Compound & Symmetry & Functional & Calculated bandgap [eV] \\
\hline
Ca4Sb2O & P21/m & HSE & 1.13 \\